{"formula": "Si: silicon with 1 B added and 2 Si removed, structure c6f3a9", "xc": "r²SCAN", "energy from the start [eV]": -3.45}